{"formula": "trigonal Sc6MgN2", "sg": "P-3m1", "xc": "DFT (r2SCAN)", "V/N [Å3/atom]": 18.6}